- Rb₂LiPO₄ (Cmc2₁, no. 36): r2SCAN shifted to the HSE06 gap refractive index for 589 nm light polarised parallel to the a-axis 1.58, RI at 589 nm (along b) 1.59, nc(589 nm) 1.58